Calculated properties

At the r²SCAN level, V6GaAl in Amm2 shows a calculated VBM–CBM gap of 0.00 eV.
According to r²SCAN, orthorhombic Zr2Ag3Al2 in Cmmm has an optical reflectivity R at 450 nm of 54 %, an optical reflectivity R at 550 nm of 57 %, an optical reflectivity R at 633 nm of 59 % and an optical reflectivity R at 650 nm of 59 %.
According to r²SCAN, orthorhombic perovskite BaCeO3 in Pnma has a m*_DOS (electrons) of 49 mₑ, a CB effective density of states at room temperature of 8.7e+21 cm⁻³, an energy separation between the two lowest conduction bands of 0.00 eV, a hole mass of 2.0 mₑ, a density-of-states mass m_d* for holes of 2.4 mₑ and an effective density of states for holes at room temperature of 9.4e+19 cm⁻³.
At the r2SCAN shifted to the HSE06 gap level, cubic TiIrCuSn in F-43m shows a direct absorption coefficient at 589 nm of 94 per μm and a limiting efficiency of a 0.5-micrometre-thick solar cell based on the direct absorption spectrum of 14.3 %.